Calculations on the gas-phase reaction TeEt2 → TeHEt + C2H4 with PBE0-D3(BJ) yield a magnitude of the transition state's imaginary frequency of 672 cm-1, a C-H distance in the transition state (breaking bond) of 1.311 Å, a Te-C distance in the transition state (breaking bond) of 2.936 Å and a Te-H distance in the transition state (forming bond) of 1.962 Å. Calculations on the reaction Cu(dmap)2* → Cu(CH3N(CH3)CH2CH(CH2)O)(dmap)* + H* on Al-terminated θ-CuAl2(001) (dmap: 1-dimethylamino-2-propoxide) with optB88-vdW//rev-vdW-DF2 (remark: this method puts whole depositions too far uphill; a bond is so stretched that an adsorbate may be little more than its pieces) yield a reaction energy (each species adsorbed separately) of 0.35 eV. With r2SCAN+rVV10, we obtain for an F atom (bonded to Si of the surface) of reacted HF (split into F (on Si) and H (on Si)) on clean Si(100)-p(2×2) with buckled dimers (coverage 0.85 per nm²) (remark: other products may be lower) a bond length F-Si (to the surface) of 1.61 Å and a height above the adsorbate-free surface's top heavy atom of 1.2 Å. With r2SCAN+rVV10 + spin-orbit coupling, we obtain for Mn on W's site beside an adatom of H in free-standing monolayer 2H-WSe2 (remark: the same atoms are lower as another defect; such values missed their lab check) a transition level above valence band (+1/0) of 0.06 eV, a transition level below conduction band (+1/0) of 1.36 eV, a transition level relative to the vacuum level (+1/0) of -5.03 eV, a transition level above valence band (0/-1) of 0.91 eV, a transition level below conduction band (0/-1) of 0.50 eV and a transition level relative to the vacuum level (0/-1) of -4.18 eV. Calculations on an O atom (bonded to 4 Zn; to 1 In and 3 Zn without the defect; 2.78 Å from the defect) at interstitial H (charge -1; as a hydroxyl; nearest metals Zn at 2.2 Å, Zn at 2.7 Å, In at 2.7 Å, Zn at 2.7 Å and Zn at 2.8 Å) in amorphous multicomponent oxide with In, Ga and Zn cations in a mole ratio of 1:1:4 with HSE06 on r2SCAN geometries (remark: such values missed their lab check; a learned potential made the glass; it may ionize in a larger cell; metals trap two of the electrons, and in HSE06 such forms are almost never as stable as charge +1) yield a quadrupole coupling C_Q of ¹⁷O of -2.11 MHz. Calculations on the F_{O}-V_{O} associate in zinc oxide (charge +1) with r²SCAN (remark: such values missed their lab check, which had only other elements) yield an initial-state Zn 2p binding-energy shift from the perfect crystal (one atom 1.2 Å from the defect's centre) of 1.96 eV, an initial-state Zn 2p binding-energy shift from the perfect crystal (one atom 2.3 Å from the defect's centre) of 0.91 eV, an initial-state Zn 2p binding-energy shift from the perfect crystal (mean over 2 atoms 2.4 Å from the defect's centre) of 1.40 eV, an initial-state Zn 2p binding-energy shift from the perfect crystal (mean over 2 atoms 3.3 Å from the defect's centre, the lower in value of 2 sorts there) of 0.85 eV and an initial-state Zn 2p binding-energy shift from the perfect crystal (one atom 3.3 Å from the defect's centre, the higher in value of 2 sorts there) of 1.39 eV. Calculations on the CH3O* → CH3* + O* step on the Al-terminated γ-TiAl(110) slab with harmonic transition-state theory on optB88-vdW//rev-vdW-DF2 (remark: the same calculation in rev-vdW-DF2 missed its lab check on barriers; the program warned about an electronic state; a lower minimum than the products' lies just after the saddle) yield a log10 of the backward rate constant in s⁻¹ (300 °C, per site at unit coverages) of -7.8. With r2SCAN on r2SCAN+rVV10 geometries, we obtain for a freestanding ZrO2 membrane with (010) faces and 6 cation layers, derived from the centrosymmetric Pbcn polymorph (indexed on a 5.0 × 5.6 × 5.2 Å cell, bare) (remark: not checked against measurements; the Pbcn crystal isn't quite a minimum; the film left that phase as it relaxed, and what it became depends on the search) an excess energy per surface area (mean of both faces, relative to the crystal) of 1.263 J/m², an energy relative to the bulk monoclinic (P21/c) phase of 468.2 meV per cation and a magnitude of the difference between its faces' vacuum levels of 0.00 eV. With RPBE + transition-state theory with r2SCAN vibrations, we obtain for Al5Mo (space group #167) (stoichiometric crystal) (remark: the same calculation in r2SCAN missed its lab check on diffusion in compounds; a lower path may exist) a Arrhenius activation energy at 300 °C of the net-transport (not tracer) diffusivity of whole formula units (along c) of 4.99 eV, a log10 of the net-transport (not tracer) diffusivity of whole formula units in cm²/s at 100 °C (along c) of -64.8, a log10 of the net-transport (not tracer) diffusivity of whole formula units in cm²/s at 300 °C (along c) of -41.2 and a log10 of the net-transport (not tracer) diffusivity of whole formula units in cm²/s at 400 °C (along c) of -34.7. Calculations on a Cl atom (bonded to Ga of the surface) of reacted BCl3 (split into BCl2 (on O and Zn) and Cl (on Ga)) on clean surface of InGaZnO4 in the amorphous phase (coverage 0.86 per nm²) with PBEsol ΔSCF on r2SCAN+rVV10 geometries (remark: its lab check passed, but had no case like this; one small patch, and a learned potential made the glass; other products may be lower) yield a core-level Cl 2p3/2 binding energy (from the vacuum level of the adsorbate-free surface, calibrated to one measured line) of 204.68 eV. Calculations on the gas-phase ligand exchange Pt(CH3)3Cp + AlH3 → PtH(CH3)2Cp + AlH2(CH3) with ωB97X-D3(BJ) yield a transition-state entropy at 298 K and 1 bar (relative to the separated reactants, singlet path, step 1 of 2) of -181.6 J/(mol K) and a zero-point contribution to the transition-state enthalpy (relative to the separated reactants, singlet path, step 1 of 2) of 11.4 kJ/mol. Calculations on the reaction B-C + H2O → B-OH + H-C of one molecule with one B-C bond in amorphous SiBCN containing 8 atomic percent hydrogen (modeled as Si28B24N54C8H10) (at one 1.6 Å bond picked as typical, with the attacked B bonded to 2 N and 1 C, and the leaving C to 4 B at angles of 108°, 118° and 119° to the bond) with PBE0-D3(BJ) on r2SCAN+rVV10 geometries (remark: the glass is a bond-switching model; this glass's gap and easiest reactions may be those of defects) yield a computed gap of the cell at Γ (before the molecule comes) of 3.82 eV, a computed gap of the cell at Γ (with the molecule beside it, before it reacts) of 3.82 eV, a computed gap of the cell at Γ (at the transition state) of 3.76 eV and a computed gap of the cell at Γ (in the product) of 3.79 eV. With r2SCAN+rVV10, we obtain for w-AlN with a 180° domain wall on (10-10) (the zigzag inversion boundary IDB*, at +1% biaxial strain across the polar axis) (remark: not checked against measurements; small changes of the gap are unreliable) a computed band gap (of a single domain, on the supercell's k-mesh) of 4.68 eV, a computed band gap (with the walls, on the supercell's k-mesh) of 4.56 eV, a valence band edge relative to a single domain's of 0.08 eV and a conduction band edge relative to a single domain's of -0.03 eV. Calculations on scandium- and antimony-doped TiO2 anatase (2 Sc and 2 Sb in place of titanium in 8 formula units) (lowest arrangement found, stress-free, space group P2221) with r2SCAN+rVV10 (remark: not checked against measurements) yield a mean bond length of Sc of 2.081 Å, a shortest bond of Sc of 2.041 Å, an effective coordination number of Sc of 5.9, a largest displacement of Sc from its ideal site of 0.04 Å, a mean bond length of Ti of 1.951 Å and a shortest bond of Ti of 1.882 Å. Calculations on a Zn atom (bonded to 4 O at 1.91 to 2.03 Å) in amorphous multicomponent oxide with In, Ga and Zn cations in a mole ratio of 1:1:2 (defect-free, quenched sample 3) with r²SCAN (remark: such values missed their lab check; a learned potential made the glass) yield a quadrupole coupling C_Q of ⁶⁷Zn of 15.2 MHz and a field-gradient asymmetry η of 0.54. Calculations on the gas-phase electron-impact ion-pair formation InOBr + e⁻ → InO⁺ (weakly bound complex) + Br⁻ + e⁻ with B2GP-PLYP-D3(BJ)//ωB97X-D3(BJ) (remark: not checked against measurements) yield a thermochemical threshold energy at 0 K of 8.44 eV. With r²SCAN, we obtain for glassy Ti38B25N37 (without spin) (remark: not checked against measurements; a learned potential made the glass; rough, from one cell) a bulk modulus of 180 GPa. With a mean-field microkinetic model on rev-vdW-DF2 (worse than guessing on published processes), we obtain for thermal atomic layer deposition of CoSi2 from Co(CH2CHCH2)(CO)3 followed by SiH2Cl2 on the Si-terminated CoSi2(111) surface (doses: 10 Pa for 2 s then 100 Pa for 10 s, with 5 s purges) (remark: this model missed its lab check; growth from the precursor alone may be false; the model has no sink for the precursor's carbon, so any that stays limits growth; saturation is unsure, as dense layers rebuild the surface; no growth of CoSi2, with solid C favoured; that may be false, as this functional puts deposition too far uphill; not yet steady) a net Co growth per cycle (200 °C) of 0.069 atoms/nm² and a net Si growth per cycle (200 °C) of 0.034 atoms/nm². With r2SCAN + transition-state theory with r2SCAN vibrations, we obtain for V_ScV_Si in scandium monosilicide (space group #63) (remark: this method missed its lab check on diffusion in compounds; uses lower magnetic states in which it wasn't relaxed) a log10 of the defect's own diffusion coefficient in cm²/s at 300 °C (along c) of -13.8. With PBE0-D3(BJ)//ωB97X-D3(BJ), we obtain for the exchange reaction TiCl4(g) + Al(C2H5)3(g) → Ti(C2H5)Cl3(g) + Al(C2H5)2Cl(g) (remark: not checked against measurements) a transition-state enthalpy at 298 K (relative to the separated reactants, singlet path, step 1 of 2) of -21.9 kJ/mol. With transition-state theory on r2SCAN+rVV10, we obtain for the reaction Ru(PhEt)(Et-chd) → Ru(Et-chd)* + PhEt* (Ru(PhEt)(Et-chd) = (1-ethyl-1,4-cyclohexadiene)(ethylbenzene)ruthenium) on bare Pt(111) (1.07 nm² cell, gas at 10 Pa) (remark: this method missed its lab check on sticking probabilities; a higher saddle may lie on the way; an upper limit; its electronic state is in doubt; no saddle was found) a log10 of the reaction probability per collision (250 °C) of 0.0. With RPBE on r2SCAN geometries, we obtain for titanium diffusion via vacancies in ruthenium aluminide (space group #221) (on Al's site, paired with a vacancy of Al) (remark: not checked against measurements; the vacancy wasn't relaxed in its final electronic state) a solute-vacancy binding energy (positive if they attract) of -0.03 eV. Calculations on an O atom (bonded to 3 In; 3.35 Å from the defect) at an O vacancy holding one H (charge -1; as H on metal; the missing O was bonded to 3 In and 1 Ga; nearest metals In at 1.6 Å, In at 1.7 Å, In at 2.5 Å, In at 3.3 Å and In at 3.4 Å) in amorphous multicomponent oxide with In, Ga and Zn cations in a mole ratio of 4:1:1 with r²SCAN (remark: not checked against measurements; a learned potential made the glass; it may ionize in a larger cell; metals trap two of the electrons, and in HSE06 such forms are almost never as stable as charge +1; without the cell's charged background, about 0.2 eV higher per unit of positive charge; with the core hole its sign may differ) yield an initial-state O 1s binding-energy shift (relative to its element's mean in the defect-free film) of -0.35 eV and an initial-state O 1s binding-energy shift (relative to the same atom without the defect) of -0.06 eV. Calculations on O migration by the interstitial mechanism in Ti2AlC (space group P63/mmc) (in the slowest direction, along [001]) with r2SCAN + harmonic transition-state theory (remark: not checked against measurements; one saddle of the network is mostly a move of host atoms, with an assumed prefactor; reaching this path from the most stable site may cost more) yield a log10 of the diffusivity in m²/s (100 °C) of -66.6, a log10 of the diffusivity in m²/s (400 °C) of -39.4, a log10 of the diffusivity in m²/s (800 °C) of -26.9, an activation energy of diffusion (Arrhenius slope at 400 °C) of 4.50 eV and a log10 of the diffusion prefactor D0 in m²/s (400 °C) of -5.7.